First-principles data

When DySbTe (space group P4/nmm) is calculated with PBE, the formation energy is -1.10 eV per atom. We ran r2SCAN on AcCuSn (space group I4_1md) and found that its volume is 27.4 Å³ per atom. When CrVO3(OH) (space group Pm) is calculated with r2SCAN+U, the computed least direct gap is 0.97 eV. We ran r2SCAN on Cs2RbCoF6 (space group Fm-3m) and found that its formation energy is -2.77 eV per atom. When AgAlSi2O6 (space group C2/c) is calculated with PBE, the computed least direct gap is 2.88 eV. When Ni2VReO6 (space group R3) is calculated with r2SCAN, the largest atomic moment is 1.51 μB, the magnetisation is 0.00 T and the size of the spin polarisation at Fermi level is 100 %. We ran r2SCAN+U on Cr2O3(SO4)2 (space group P-1) and found that its largest atomic moment is 0.78 μB, its magnetisation is 0.00 T and its lead of parallel spins over the best other order is -60 meV per magnetic atom. When YRuO4 (space group P2/c) is calculated with r2SCAN, the largest atomic moment is 1.34 μB, the magnetisation is 0.00 T and the lead of parallel spins over the best other order is -159.2 meV per magnetic atom.